DFT results

phonons alone in r2SCAN, at 300 K gives orthorhombic Sc2Ni2Sn (space group Immm) an electron mean free path λ (300 K) of 4.9 nm.